DFT results

Calculations on alpha′-Ag3In [Pm-3m] with LDA yield a lowest Γ-point phonon frequency excluding acoustic modes (imaginary reported as negative) of 106.7 1/cm.